reaction Mo(CH2CHCH2)Cp(CO)2* → Mo(CH2CHCH)Cp(CO)2* + H* on Mo(110) precovered with 1.7 CH2CHCH2 per nm², simulation cell of 1.75 nm² in the surface plane
functional: harmonic transition-state theory on RPBE//rev-vdW-DF2
remark: an adsorbed state may be short-lived; may be too fast, as any rise to the separated fragments isn't counted
lg(k$_{fwd}$/s⁻¹) at 200 °C: 9.6
lg(k$_{fwd}$/s⁻¹) at 300 °C: 10.3
lg(k$_{fwd}$/s⁻¹) at 400 °C: 10.8

gas-phase ion-pair process e⁻ + CF$_3$CN → CF$_3$⁺ + CN⁻ + e⁻, parent molecule: trifluoroacetonitrile
functional: ωB97M-V//ωB97X-D3(BJ)
remark: not checked against measurements
E$_{th}$ (thermochemical, 0 K): 9.84 eV

antipolar o-HfO$_2$ (010) film (Pbca, freestanding, 6 cation layers thick), 10.0 × 5.2 × 5.0 Å cell setting, +3% equibiaxial strain, adsorbate-free
functional: r²SCAN+rVV10
remark: not checked against measurements
magnitude of the in-plane relative cation–anion displacement in the middle of the slab: 0.063 Å
magnitude of the out-of-plane cation–anion polar displacement at the film center: 0.000 Å

gas-phase dissociative electron attachment e⁻ + Ir(Me-amd)(C2H4)2 → Ir(C2H4)2⁻ + Me-amd, Me-amd: N,N'-dimethylacetamidinato
functional: PBE0-D3(BJ)//ωB97X-D3(BJ)
remark: not checked against measurements
E$_{th}$ (thermochemical, 0 K): 2.64 eV

substitutional Cl on the O site in amorphous In-Ga-O (In:Ga = 1:2), at an O site originally bonded to Ga at 1.79 Å, Ga at 1.83 Å
functional: r²SCAN
remark: a learned potential made the glass; not checked against measurements; one site in one model
ΔE for filling V_O with ½Cl$_2$ (q = 0 → +1, E$_F$ = E$_{CBM}$, negative if favorable): -0.58 eV
ΔE for filling V_O with ½Cl$_2$ (q = +2 → +1, E$_F$ = E$_{CBM}$, negative if favorable): -2.57 eV

CH$_3$O adsorbed on Rh(111) with a precoverage of 6.0 CO nm⁻², simulation cell of 1.01 nm² in the surface plane
functional: rev-vdW-DF2
remark: this method missed its lab check on clean surfaces
E$_{form}$ (ref. CH$_4$(g), H$_2$O(g), H$_2$(g)): 0.61 eV
shift in adsorption energy vs. the clean surface (positive if weaker): -0.23 eV

SiGe etching in water (cluster Si(GeH$_3$)(OH)$_2$-GeH$_3$, Si-Ge bond broken by 2 HF), explicit solvation by 3 extra waters, 1 molar etchant in preassociated form, associative channel
functional: ωB97M-V/SMD//B3LYP-D4
remark: this method missed its lab check; ωB97M-V's barriers for Ge and SiGe are far above those from measured etch rates
gas-phase electronic contribution to the activation free energy at 25 °C: 24.5 kJ/mol
implicit solvation contribution to the free energy barrier at 25 °C: -26.2 kJ/mol
ΔZPE‡ at 25 °C: 8.5 kJ/mol
thermal enthalpy contribution to ΔG‡ at 25 °C: -1.9 kJ/mol
entropic component of the activation free energy (−TΔS, 25 °C): 58.2 kJ/mol

(101) surface of α-cristobalite SiO$_2$ with 4.9 Q³ silanols/nm², band of the O-H stretch of weakly hydrogen-bonded OH bonded to Hf and Si (one mode per cell) at the reacting site after the step Hf-O-H* + ZrCl4 → Hf-O-ZrCl3* + HCl (earlier: HfCl4 binds at O-H and loses Cl as HCl, then H2O replaces the grafted group's Cl with OH, releasing HCl (three times)), lateral cell size 1.6 nm²
functional: r²SCAN+rVV10
remark: the product may have lower forms
d$_{avg}$ of the bonds involved in the stretching mode: 0.978 Å
longitudinal Cartesian force constant between the bonded atoms: 43.1 eV/Å²
length of the H···O hydrogen bond: 2.31 Å

HF-induced Si–H bond rupture in Si(OH)F$_2$-H in aqueous media, associative pathway, 3 additional explicit waters, etchant concentration 1 mol/L
functional: ωB97M-V/C-PCM//B3LYP-D4
remark: this method missed its lab check
maximum Gibbs energy rise from the reactants or any minimum to a later transition state at 25 °C: 68.3 kJ/mol
log10 of the pseudo-first-order Eyring rate constant per bond in s⁻¹ at 25 °C and 1 mol/L etchant: 0.8

the gas-phase reaction Ir(thd)(CO)2 + H2 → IrH(CO)2 + Hthd, thd: 2,2,6,6-tetramethyl-3,5-heptanedionato
functional: PBE0-D3(BJ)
remark: not checked against measurements
ΔH$_{rxn}$ at 298 K: 176.1 kJ/mol
ΔS$_{rxn}$ at 298 K and 1 bar: 94 J/(mol K)

α-AlF3(01-12) at its fivefold site, ligand transfer F* + SiHCl(CH3)2 → Cl* + SiHF(CH3)2, which hands Cl to a top Al atom (originally bonded to 5 F), 1.92 nm² cell
functional: HSE06-D3(BJ)//r²SCAN+rVV10
remark: r2SCAN+rVV10 missed its lab check on barriers
forward activation barrier starting from the adsorbed reactant: 0.64 eV
apparent activation barrier relative to the separated reactants: -0.41 eV
reverse reaction barrier with the products still adsorbed: 0.44 eV

bare (100) face of TiN, reaction ZnEt2 → C4H9Zn* + H* (by C-H scission, on the surface's metal atoms; ZnEt2 = diethylzinc), lateral cell area: 1.16 nm²
functional: RPBE//r²SCAN+rVV10
remark: not checked against measurements
reaction energy to the adsorbed products, relative to the separated reactants: 1.51 eV

SiH$_3$SiH$_2$SiH$_2$* → SiH$_2$SiH$_2$* + SiH$_3$* over Ni-terminated δ-Ni$_2$Si (100) (b < a < c)
functional: harmonic transition-state theory on optB88-vdW//rev-vdW-DF2
remark: the same calculation in rev-vdW-DF2 missed its lab check on barriers; an adsorbate has partly split; an earlier saddle may be higher
lg(k$_{fwd}$/s⁻¹) at 200 °C: 10.3
lg(k$_{fwd}$/s⁻¹) at 300 °C: 10.7
lg(k$_{fwd}$/s⁻¹) at 400 °C: 11.0

hafnon (HfSiO$_4$), boron hopping between interstitial positions, path: the lowest for long-range travel along one line, charge +3
functional: r²SCAN
remark: not checked against measurements
diffusion barrier at -1.5% volume change under isotropic (hydrostatic) strain: 0.572 eV
diffusion barrier at +1.5% volume change under isotropic (hydrostatic) strain: 0.497 eV
diffusion barrier at -2% equibiaxial strain in the (001) plane: 0.653 eV
diffusion barrier at +2% equibiaxial strain in the (001) plane: 0.422 eV
E$_m$ under [100] uniaxial stress at -1% strain (most favourable orientation): 0.554 eV
E$_m$ under [100] uniaxial stress at +1% strain (most favourable orientation): 0.496 eV

aqueous oxidation of the Si-Si bond of SiH3-SiH3 (a cluster model of silicon) by peracetic acid with HF, one-step oxidation mechanism, with 3 additional explicit waters, etchant as a preformed complex at 1 M
functional: ωB97M-V/SMD//B3LYP-D4
remark: this method missed its lab check; the change with temperature is unreliable
maximum Gibbs energy rise from the reactants or any minimum to a later transition state at 80 °C: 130.0 kJ/mol
base-10 logarithm of the per-bond Eyring rate in s⁻¹ at 80 °C and a pre-associated etchant concentration of 1 mol L⁻¹: -6.4

wurtzite AlN with Zn on 4.17% of the cation sites and V on 2.08% of the cation sites, stress-free, one quasi-random Al45Zn2VN48 cell
functional: GGA-PBEsol
v$_L$ along c at constant D: 10.38 km s⁻¹

α-Al$_2$O$_3$ (space group R$\bar{3}$c), magnesium at the aluminum position, charge 0, spin 1/2, about C1 symmetry, nucleus: O with 3 Al at 1.81 to 1.93 Å and 1 Mg at 1.94 Å, 2.95 Å from the atom with the most spin
functional: DD-PBE0 on HSE06 geometries
isotropic part of the ¹⁷O hyperfine tensor: -1.66 MHz
¹⁷O axial hyperfine parameter b with A∥ = a + 2b: -3.31 MHz
¹⁷O C$_Q$: 2.51 MHz
Voronoi spin population of the atom: 0.016 electrons

wurtzite-type AlN(0001) capacitor with Ti-terminated TiN(111) electrodes at zero bias, t$_{FE}$ = 10 cation layers, TiN (rock salt) strained to the FE, abrupt interfaces, single domain
functional: r²SCAN+rVV10
remark: not checked against measurements; sensitive to spin
displacement field D in the middle of the film: 136.7 μC/cm²

NF$_3$ on hydroxylated h-La$_2$O$_3$(0001) (10.0 OH/nm²), adsorbed as the whole molecule, 0.83 per square nanometre
functional: r²SCAN+rVV10
remark: not checked against measurements; one of several forms of this termination; the surface is metastable, as it has a lower form; at best metastable, as a reacted form is lower in r2SCAN+rVV10
ΔE$_{ads}$ (negative means binding): -0.34 eV

bare (100) face of MgO, surface O atom (bonded to 5 Mg, and to Al of the adsorbate; 0.2 Å above the adsorbate-free surface's top heavy atom) beside intact adsorbed AlMe3, areal coverage of 0.71 per square nanometer
functional: PBEsol ΔSCF on r²SCAN+rVV10 geometries
remark: its lab check passed, but had no case like this
O 1s core ionization energy (relative to the vacuum level of the surface with no adsorbate, calibrated using one experimental peak): 534.86 eV
O 1s chemical shift referenced to the substrate's own O 1s line: 0.82 eV

amorphous oxide with a metal composition of In:Ga:Zn = 1:2:1, O atom (neighbours Ga at 1.83 Å (which has 4 O), In at 2.06 Å (5 O), Zn at 2.19 Å (5 O)), quenched structure 2, no defects, broadening of 1 eV, energy axis shifted so the ZnO peak matches experiment
functional: LAK with a full core hole on r²SCAN geometries
remark: not checked against measurements; a learned potential made the glass
O K-edge σ$_{abs}$ at peak 1 of 4: 0.91 Mb
O K-edge XANES peak height (absolute cross section, 2nd of 4 peaks): 0.80 Mb
O K-edge XANES intensity at the top of peak 3 of 4 (as a cross section): 0.64 Mb
maximum cross-section of the 4th of 4 peaks in the O K-edge absorption spectrum: 0.43 Mb

antimony atom replacing sulfur in a free-standing 2H-WS$_2$ monolayer
functional: HSE
stable charge state at midgap Fermi level: -1 e
largest stable q (signed): 0.00 e
lower end of the range of stable charges: -1 e

gaseous CF3CF=CHF, name: (Z)-1,2,3,3,3-pentafluoropropene
functional: CCSD(T)//ωB97X-D3(BJ)
remark: not checked against measurements; the ion is twisted about the double bond; the ion is at best metastable
anion vertical detachment energy: 1.30 eV

La3V2N6 (space group I4/mmm), r2SCAN structure
functional: PBEsol + Boltzmann transport with a constant relaxation time
remark: the same calculation in r2SCAN missed its lab check on Hall coefficients for a constant mean free path; so anisotropic that a polycrystal's value can lie far from the mean
ordinary R$_H$ (B ∥ a, B → 0, 295 K): -6.06 ×10⁻¹⁰ m³/C
low-field ordinary Hall coefficient R$_H$ at 295 K for B ∥ c: -8.77 ×10⁻¹⁰ m³/C
orientation-averaged normal Hall coefficient at 295 K (low field, negative for n-type conduction): -6.96 ×10⁻¹⁰ m³/C

amorphous InGaZnO4, In atom (bonded to 5 O at 2.11 to 2.28 Å), defect-free, quenched sample 8
functional: r²SCAN
remark: such values missed their lab check, which had only other elements; a learned potential made the glass
¹¹⁵In quadrupole coupling C_Q (eQV_zz/h): 233 MHz
EFG asymmetry parameter η: 0.88

crystalline PdCl$_2$ (space group Pnnm), etch reaction PdCl2(s) + CO(g) → PdCl2(CO)(g)
functional: rev-vdW-DF2//r²SCAN+rVV10
remark: only r2SCAN+rVV10 has a lab check's verdict
overall reaction energy, normalized per atom removed: 0.88 eV

elementary step cyclo[C(CHCH$_2$)CH(O)CHCHCHCH]* → cyclo[C(CHCH)CH(O)CHCHCHCH]* + H* on the Ru(10$\bar{1}$5) surface
functional: optB88-vdW//rev-vdW-DF2
remark: not checked against measurements
energy change of the surface reaction, each species adsorbed on its own: 0.17 eV

two-atom system of uncharged Be and As in free space, lowest state identified, spin-unrestricted SCF
functional: scalar-relativistic r²SCAN
expectation value of the S² operator with the atoms 0.8 Å apart: 0.76
expectation value of the S² operator with the atoms 0.9 Å apart: 0.76
expectation value of the S² operator with the atoms 1 Å apart: 0.76
expectation value of the S² operator with the atoms 1.1 Å apart: 0.76
expectation value of the S² operator with the atoms 1.2 Å apart: 0.76
expectation value of the S² operator with the atoms 1.3 Å apart: 0.76

gas-phase dissociation RhCp(PMe3) → RhCp + PMe3
functional: PBE0-D3(BJ)//ωB97X-D3(BJ)
remark: not checked against measurements; a ground state's spin is unsure
bond cleavage energy at 0 K: 2.02 eV

glassy TiO$_2$, reaction Ti-O + HF → Ti-F + H-O of one molecule with one Ti-O bond, lowest of all such bonds tested
functional: r²SCAN on r²SCAN+rVV10 geometries
remark: the same calculation in r2SCAN+rVV10 missed its lab check on reaction energies; a learned potential made the glass; the search is unsure in glasses with a metal; the attacked bond doesn't fully break
Δ$_r$E relative to the infinitely separated molecule and glass, negative if exoergic: -1.15 eV

Ta$_2$N (space group P$\bar{3}$1m), manganese diffusion by exchange with a vacancy, substituting for Ta, as a complex with a vacant Ta site
functional: RPBE on r²SCAN geometries
local magnetic moment on Mn in the transition state: 1.98 Bohr magnetons

Ir(EtCp)(cod) adsorbed on Ir(211), cod: 1,5-cyclooctadiene
functional: rev-vdW-DF2
remark: this method missed its lab check on binding energies
adsorption free energy in the harmonic approximation at 200 °C and 10 Pa: -2.82 eV
adsorption free energy in the harmonic approximation at 300 °C and 10 Pa: -2.48 eV
adsorption free energy in the harmonic approximation at 400 °C and 10 Pa: -2.15 eV